Simulation summary

Crystal  System  Functional  Remark  Energy of the transition state relative to the gas-phase reactant [eV]
elementary step (CH₃)₃CNH₂* → (CH₃)₃CNH* + H* on EtCp-covered Mo(110) (2.3 EtCp nm⁻²)  simulation cell of 1.75 nm² in the surface plane  r2SCAN+rVV10//rev-vdW-DF2  the same calculation in rev-vdW-DF2 missed its lab check on clean surfaces' barriers; any barrier to entering the layer is left out  -0.08